At the PBEsol level, HfPdAs (10-10) (No. 189) (film thickness 11.5 Å) shows an electron work function of 3.82 eV.

According to TPSS, SrLa2RuO6 (No. 148) has a maximum atom-resolved spin moment of 1.484 Bohr magnetons.

At the r2SCAN+D3(BJ)+SOC level, a neutral Ga vacancy (V_Ga) in Sc4AuZnGa2 (No. 166) (pure-element reservoirs, 32-atom supercell) shows an E_f of 2.08 eV.

According to HSE06, P substituting for C (P_C) (next to 3 Si and 1 W) in WSi5C6 (No. 3) (site fraction 1/12) has an electronic density of states near the Fermi level (within about 0.4 eV) of 0.223 states/eV per atom.

According to PBEsol, a neutral Ag vacancy (next to 11 Ag and 1 Cr) in CrAg8 (I4/mmm) (27-atom cell) (remark: doubtful) has a degree of spin polarisation around EF of -0.65 %.

At the HSEsol level, LaRh2Zn5 (Immm) shows an electronic density of states near the Fermi level (within about 0.2 eV) of 0.365 states/eV per atom.

According to LDA, InAl4N5 (100) (No. 82) (film thickness 14.2 Å) has an electron affinity of 5.19 eV.

At the PET-OMAD-S (machine-learned potential) level, Cd substituting for In (next to 2 As and 2 P) in In2Ga4P3As3 (P1) (1 in 4) shows a substitution energy of 0.66 eV.

According to r2SCAN, Mg2Pd4In3 (No. 164) has a unit-cell parameter a of 4.570 angstrom and a unit-cell edge length c of 8.685 angstrom.

According to SevenNet-0 (machine-learned potential), Hf4Cu4Sn2Si2AsP3 (Fmm2) has a cell volume per atom of 16.5 Å3/atom.

At the r2SCAN level, MnIr3 (111) (No. 221) (film thickness 8.7 Å) shows an average nearest-neighbor distance ⟨dNN⟩ of 2.656 angstrom, a z_max − z_min of the slab's atomic positions of 6.755 angstrom and a minimum nearest-neighbour distance of 2.640 angstrom.

At the r2SCAN level, K2Li2PbO4 (No. 12) shows a cell volume per atom of 13.5 Å3/atom.

According to r2SCAN+D3(BJ)-ATM, Fr2TaOCl5 (100) (No. 107) (film thickness 3.5 Å) has an electron affinity of 3.40 eV.

According to r2SCAN, the (10-10) surface of cesium calcium iodide (CsCaI3) (No. 167) (film thickness 7.5 Å) has an ionization potential (IP) of 6.09 eV.

At the r2SCAN level, zirconium disilicide (ZrSi2) (No. 11) shows an electronic density of states near the Fermi level (within about 0.4 eV) of 0.267 states/eV per atom, a G_VRH of 99.35 GPa, an isotropic Young's modulus in the Voigt–Reuss–Hill (VRH) scheme of 237.4 GPa, a VRH Poisson's ratio of 0.195, a longitudinal wave speed cL in a polycrystal of 7.335 km/s and a transverse wave speed cT in a polycrystalline solid of 4.517 km/s. As measured, ZrSi2 (Cmcm) has a Young's modulus of 259.97 GPa and a Poisson's ratio of 0.22.

According to HSE06, a neutral S vacancy (V_S) in a sheet of silicon monosulfide (SiS) (48-site supercell, μ_Si at the Si-rich limit) (remark: doubtful: it includes the strain energy of another functional's geometry) has an E_f of 1.36 eV.

According to PBEsol+DMFT, the (110) surface of chrome carbide (Cr3C2) (No. 63) (film thickness 8.0 Å) has a maximum long-time d-shell magnetic moment in the paramagnetic phase of 0.732 Bohr magnetons, a largest equal-time local magnetic moment of any d shell of 2.121 Bohr magnetons and a mass enhancement factor of 1.448.

According to r2SCAN, a neutral N vacancy (V_N) (next to 6 Ta) in TaNbN (No. 164) (pure-element reservoirs, 24-atom supercell) has an E_f of 2.78 eV.

At the PBEsol level, In2GaP2Sb (010) (No. 8) (film thickness 4.2 Å) shows an ionization potential (IP) of 5.18 eV.

According to PBEsol, WTi2VC4 (No. 12) (remark: without LO-TO splitting) has a maximum zone-center phonon frequency (no LO-TO splitting) of 755 cm-1.

At the r2SCAN level, Si substituting for Nb (Si_Nb) in rock salt niobium carbide (site fraction 1/16) shows a unit-cell parameter a of 4.463 angstrom, an average of the 6 shortest interatomic distances from the doping site of 2.108 angstrom and a ΔV/V (per-atom volumes) of -1.168 %.

At the r2SCAN level, a neutral Ba vacancy (V_Ba) (next to 2 Au and 1 Rh) in Ba8RhAu2Cu (No. 10) (supercell size: 24 atoms) shows a mean outward relaxation of the nearest neighbours around the defect of 0.127 angstrom and a max. displacement of host atoms of 0.396 angstrom.

At the PET-OMat-S (machine-learned potential) level, Li substituting for Na (Li_Na) in sodium hexafluorobismuthate (NaBiF6) (No. 148) (site fraction 1/4) shows a substitution energy of 0.12 eV.

At the vdW-DF level, an ultrathin sheet of lead(II) oxide (PbO) (No. 62) (2 monolayers) (remark: doubtful) shows a reciprocal of the direction-averaged inverse hole effective mass of 0.593 m₀.